Computed values

Crystal & Symmetry & Theory & Remark & Result & expt. \\
\hline
RuWN & Imma & LDA & - & N(E) within ~0.2 eV of E_F 0.637 states/eV per atom & - \\
tetragonal Cs2KZrOH5 & I4mm & SevenNet-l3i5 (machine-learned potential) & - & enthalpy of formation -0.62 eV atom⁻¹ & - \\
cubic Ta3W5 & Im-3m & PET-OMAD-S (machine-learned potential) & without LO-TO splitting & highest Γ-point phonon frequency 206 cm^-1 & - \\
monoclinic Sr2Ca4P3At3 & C2/m & PET-MAD-S 1.6+D3(BJ) (machine-learned potential) & - & enthalpy of formation -1.59 eV atom⁻¹ & - \\
BaAg2SnS4 & I222 & B1WC & - & calculated E_gap 1.41 eV & band gap = 1.77 eV (orthorhombic, single crystal) \\
SnSi11 & Pmm2 & HSE06 & - & calculated E_gap 0.76 eV & - \\
SnPbSi2Se6 & P312 & rVV10 & - & cell volume per atom 27.7 Å3/atom & - \\
B20 RuSi & - & r2SCAN & - & cell volume per atom 13.0 Å3/atom & - \\